DFT results

With PBEsol+DMFT, we obtain for Ir₃Pd₃Cr₂ (Fmmm) a highest long-lived on-site d-electron moment in the paramagnetic (PM) phase of 2.639 Bohr magnetons and a highest instantaneous on-site magnetic moment of the d electrons of 3.178 Bohr magnetons. With PBEsol+DMFT, we obtain for CoVHfSi₂ (I4̄m2) (lattice fixed to that of HfZrCoSi₂) a highest long-lived on-site d-electron moment in the paramagnetic (PM) phase of 2.582 Bohr magnetons and a highest instantaneous on-site magnetic moment of the d electrons of 2.959 Bohr magnetons. Calculations on Pt₂MnZr (Pmmm) (+1% biaxial strain parallel to (001), zero out-of-plane strain) with PBEsol+DMFT (remark: not the ground state) yield a highest long-lived on-site d-electron moment in the paramagnetic (PM) phase of 3.081 Bohr magnetons and a highest instantaneous on-site magnetic moment of the d electrons of 3.347 Bohr magnetons. Calculations on Mo₃W₄ (R3̄m) with PBEsol+DMFT yield a highest long-lived on-site d-electron moment in the paramagnetic (PM) phase of 0.056 Bohr magnetons, a highest instantaneous on-site magnetic moment of the d electrons of 1.728 Bohr magnetons and a quasiparticle mass enhancement of 1.041.